Calculated properties

Ga4CoGd in Cmcm / PBE+U / total magnetic moment per atom 0.00 μB per atom
HfMnO2Br2 in Cmm2 / LDA+U / total magnetic moment per atom 0.00 μB per atom
NiPdPtMn in Pmmm, +1.8% shear strain between [001] and [100] / DFT-PBEsol / total magnetic moment per atom 1.14 μB per atom
CoPd5Br2, sheet, on the lattice of CoPd5I2 / DFT-HSE06 / total magnetic moment per atom 0.62 μB per atom
OsCaBa2O6 in Fm-3m, at 3 GPa / DFT-PBE / total magnetic moment per atom 0.19 μB per atom
Cd2RhMn in Fm-3m / DFT-PBEsol / total magnetic moment per atom 0.93 μB per atom
ScCuRbN2 in P-4m2, +3% uniaxial strain along [100], other dimensions held / DFT-PBE / total magnetic moment per atom 0.11 μB per atom
ordered CrP0.5As0.5 in Pmn2_1, +3% uniaxial strain along [010] / DFT-PBE (remark: doubtful) / total magnetic moment per atom 0.45 μB per atom
V2ZnSr6O12 in C2/m / PBE+U / total magnetic moment per atom 0.00 μB per atom
Na2NiTiO4 in P2/m, -0.75% biaxial strain in the (100) plane / PBEsol+U / total magnetic moment per atom 0.25 μB per atom
Ba2NiOF5 in C2/c / DFT-r2SCAN / total magnetic moment per atom 0.11 μB per atom
Fe2MnNiB4 in Pm / DFT-PBEsol / total magnetic moment per atom 0.40 μB per atom